MgAuZn3 (No. 11); r²SCAN; occupation n_5d per Au atom: 9.8; normalized first moment of the occupied Au 5d projected density of states about EF: -5.35 eV; occupation n_3d per Zn atom: 10; normalized first moment of the occupied Zn 3d projected density of states about EF: -7.69 eV
C12H12N2O2S2Zn (No. 43); r²SCAN+rVV10; occupation n_2p per N atom: 2.9; band center ε_2p − E_VBM of occupied N states: -7.09 eV; occupation n_1s per H atom: 0.7; band center ε_1s − E_VBM of occupied H states: -6.57 eV; occupation n_3d per Zn atom: 10; band center ε_3d − E_VBM of occupied Zn states: -5.81 eV
Sc2Fe3Ga4 (No. 69); r²SCAN; occupation n_4p per Ga atom: 2.4; normalized first moment of the occupied Ga 4p projected density of states about EF: -3.37 eV
Cs3Rb3NiF8 (R-3m); r²SCAN+U; occupation n_2p per F atom: 5.8; band center ε_2p − E_VBM of occupied F states: -1.83 eV
Pd15Zn4Sb (P4/mmm); r²SCAN; occupation n_4d per Pd atom: 9.4; normalized first moment of the occupied Pd 4d projected density of states about EF: -2.65 eV; occupation n_3d per Zn atom: 10; normalized first moment of the occupied Zn 3d projected density of states about EF: -6.99 eV; occupation n_5s per Sb atom: 1.6; normalized first moment of the occupied Sb 5s projected density of states about EF: -9.67 eV
C18H9Cl2F3N4O (P21); r²SCAN+rVV10; occupation n_2p per C atom: 2.6; band center ε_2p − E_VBM of occupied C states: -5.23 eV; occupation n_1s per H atom: 0.7; band center ε_1s − E_VBM of occupied H states: -6.14 eV; occupation n_2p per O atom: 4.6; band center ε_2p − E_VBM of occupied O states: -4.81 eV
C16H14Ag2CuN6 (No. 15); r²SCAN+rVV10; occupation n_2p per N atom: 3.7; band center ε_2p − E_VBM of occupied N states: -4.19 eV; occupation n_1s per H atom: 0.7; band center ε_1s − E_VBM of occupied H states: -5.78 eV
zinc gallium sulfide (No. 121); r²SCAN; occupation n_3d per Zn atom: 10; band center ε_3d − E_VBM of occupied Zn states: -6.12 eV; occupation n_4s per Ga atom: 1.0; band center ε_4s − E_VBM of occupied Ga states: -7.53 eV; occupation n_4p per Ga atom: 1.7; occupation n_3p per S atom: 4.7